First-principles data

Compound & Symmetry & Case & Method & Remark & Result \\
\hline
TiPdZn2 intermetallic & No. 123 & (110) facet, slab thickness = 6.4 Å & GGA-PBEsol & - & mean distance to the nearest neighbour 2.577 Å; distance between the film's outermost nuclei 4.386 Å; shortest distance between two atoms 2.531 Å \\
CsCl-type SiCo & No. 221 & (110) facet, slab thickness = 9.8 Å & GGA-PBE & - & mean distance to the nearest neighbour 2.350 Å; distance between the film's outermost nuclei 8.063 Å; shortest distance between two atoms 2.291 Å \\
Ca2As (calcium arsenide) & No. 139 & (100) facet, slab thickness = 6.9 Å & GGA-PBE & - & mean distance to the nearest neighbour 3.029 Å; distance between the film's outermost nuclei 5.676 Å; shortest distance between two atoms 2.843 Å \\
AuZr2 & I4/mmm & (001) surface, 22.8 Å film & LDA & - & mean distance to the nearest neighbour 2.920 Å; distance between the film's outermost nuclei 20.63 Å; shortest distance between two atoms 2.906 Å \\
ZrSn2 intermetallic & No. 70 & (010) facet, slab thickness = 7.3 Å & GGA-PBE & - & mean distance to the nearest neighbour 2.966 Å; distance between the film's outermost nuclei 6.219 Å; shortest distance between two atoms 2.893 Å \\
wurtzite gallium arsenide & No. 186 & (11-20) facet, slab thickness = 6.0 Å & GGA-PBEsol & - & mean distance to the nearest neighbour 2.447 Å; distance between the film's outermost nuclei 4.458 Å; shortest distance between two atoms 2.426 Å \\
silicon nitride (Si3N4) & - & slab cut parallel to the (0001) plane, ~7 Å thick, outermost N replaced by Sb & GGA-PBEsol & - & mean distance to the nearest neighbour 1.796 Å; height between the outermost atoms 8.576 Å; distance from a replaced site to the nearest atom of the rest of the film 2.915 Å \\
β-Cu2HgI4 & I-42m & (101) surface, 11.1 Å film & GGA-PBE & - & mean distance to the nearest neighbour 2.599 Å; distance between the film's outermost nuclei 10.06 Å; shortest distance between two atoms 2.530 Å \\
lanthanum niobate (LaNbO4) & No. 88 & (001) facet, slab thickness = 5.8 Å & GGA-PBEsol & - & mean distance to the nearest neighbour 1.940 Å; distance between the film's outermost nuclei 4.589 Å; shortest distance between two atoms 1.823 Å \\
β-HgS & F-43m & (110) surface, 12.5 Å film & GGA-PBEsol & - & mean distance to the nearest neighbour 2.490 Å; distance between the film's outermost nuclei 10.75 Å; shortest distance between two atoms 2.478 Å \\
InSb & - & (110) film, about 11 Å thick, with P for the outermost Sb & LDA & - & mean distance to the nearest neighbour 2.657 Å; height between the outermost atoms 8.926 Å; distance from a replaced site to the nearest atom of the rest of the film 2.533 Å \\
Ag & - & (0001) film, about 12 Å thick, with Ge for the outermost Ag & GGA-PBE & - & mean distance to the nearest neighbour 2.895 Å; height between the outermost atoms 9.536 Å; distance from a replaced site to the nearest atom of the rest of the film 2.890 Å \\
IrCu2Al3 intermetallic & No. 65 & (010) facet, slab thickness = 6.3 Å & GGA-PBEsol & - & mean distance to the nearest neighbour 2.574 Å; distance between the film's outermost nuclei 4.298 Å; shortest distance between two atoms 2.574 Å \\
SnPtS4 (tin platinum sulfide) & No. 12 & free-standing 2D crystal, layer count 2 & PBE+D3(BJ) & - & mean distance to the nearest neighbour 2.429 Å; height between the outermost atoms 8.273 Å; mean spacing of the layers 5.447 Å \\
CuPt-ordered AlGaAs2 & - & (11-20) facet, slab thickness = 8.0 Å & GGA-PBEsol & - & mean distance to the nearest neighbour 2.445 Å; distance between the film's outermost nuclei 6.557 Å; shortest distance between two atoms 2.431 Å \\
BeLiBO3 & No. 2 & (010) facet, slab thickness = 7.9 Å & GGA-PBEsol & - & mean distance to the nearest neighbour 1.491 Å; distance between the film's outermost nuclei 7.063 Å; shortest distance between two atoms 1.310 Å \\
Nb5Sb4 (niobium antimonide) & No. 87 & (001) facet, slab thickness = 3.6 Å & GGA-PBE & - & mean distance to the nearest neighbour 2.688 Å; distance between the film's outermost nuclei 2.830 Å; shortest distance between two atoms 2.638 Å \\
Ga4AlP5 (gallium aluminum phosphide) & No. 44 & (100) facet, slab thickness = 3.9 Å & GGA-PBE & - & mean distance to the nearest neighbour 2.303 Å; distance between the film's outermost nuclei 2.350 Å; shortest distance between two atoms 2.302 Å \\
AsP & No. 5 & free-standing 2D crystal, layer count 3 & PBE+D3(BJ) & - & mean distance to the nearest neighbour 2.308 Å; height between the outermost atoms 12.94 Å; mean spacing of the layers 5.234 Å \\
Y2BNBr2 & Cm & sheet, 2 layers & PBE+D3(BJ) & - & mean distance to the nearest neighbour 2.191 Å; height between the outermost atoms 16.63 Å; mean spacing of the layers 9.880 Å \\
PbGeS2 & - & free-standing 2D crystal & LDA & - & mean distance to the nearest neighbour 2.486 Å; height between the outermost atoms 3.193 Å; lattice constant a 5.579 Å; lattice constant b 5.592 Å; mean distance from Pb to its 5 nearest neighbours 2.801 Å; mean distance from Ge to its 5 nearest neighbours 2.695 Å \\
Co2HfSi2 (cobalt hafnium silicide) & No. 139 & (100) facet, slab thickness = 7.4 Å & GGA-PBEsol & - & mean distance to the nearest neighbour 2.315 Å; distance between the film's outermost nuclei 5.860 Å; shortest distance between two atoms 2.177 Å \\
double perovskite strontium zinc tungstate & No. 14 & (010) facet, slab thickness = 5.7 Å & GGA-PBE & - & mean distance to the nearest neighbour 1.954 Å; distance between the film's outermost nuclei 4.890 Å; shortest distance between two atoms 1.797 Å \\
CdI2-type manganese iodide & - & free-standing 2D crystal, layer count 2 & rev-vdW-DF2 & not the ground state & mean distance to the nearest neighbour 2.890 Å; height between the outermost atoms 10.12 Å; mean spacing of the layers 6.797 Å \\
hexagonal lanthana & - & (11-20) facet, slab thickness = 7.8 Å & GGA-PBEsol & - & mean distance to the nearest neighbour 2.291 Å; distance between the film's outermost nuclei 5.951 Å; shortest distance between two atoms 2.213 Å \\
GeSiCSn & No. 156 & (11-20) facet, slab thickness = 3.7 Å & GGA-PBE & - & mean distance to the nearest neighbour 2.003 Å; distance between the film's outermost nuclei 2.931 Å; shortest distance between two atoms 1.774 Å \\
Hf2ZrWC4 (hafnium zirconium tungsten carbide) & No. 12 & (010) facet, slab thickness = 6.4 Å & GGA-PBEsol & - & mean distance to the nearest neighbour 2.108 Å; distance between the film's outermost nuclei 4.801 Å; shortest distance between two atoms 2.010 Å \\
titanium dioxide (TiO2) & No. 62 & (001) facet, slab thickness = 9.0 Å & GGA-PBEsol & - & mean distance to the nearest neighbour 1.841 Å; distance between the film's outermost nuclei 7.742 Å; shortest distance between two atoms 1.787 Å \\
ZrLiSiP & No. 129 & (100) facet, slab thickness = 7.1 Å & LDA & - & mean distance to the nearest neighbour 2.427 Å; distance between the film's outermost nuclei 6.086 Å; shortest distance between two atoms 2.359 Å \\
palladium diantimonide (PdSb2) & No. 205 & (001) facet, slab thickness = 9.7 Å & GGA-PBEsol & - & mean distance to the nearest neighbour 2.630 Å; distance between the film's outermost nuclei 7.764 Å; shortest distance between two atoms 2.613 Å \\
cadmium oxide (CdO) & No. 136 & (100) facet, slab thickness = 9.2 Å & GGA-PBEsol & - & mean distance to the nearest neighbour 2.119 Å; distance between the film's outermost nuclei 6.885 Å; shortest distance between two atoms 2.080 Å \\
lithium tantalate (LiTaO3) & No. 63 & (010) facet, slab thickness = 15.1 Å & GGA-PBEsol & - & mean distance to the nearest neighbour 1.881 Å; distance between the film's outermost nuclei 13.56 Å; shortest distance between two atoms 1.784 Å \\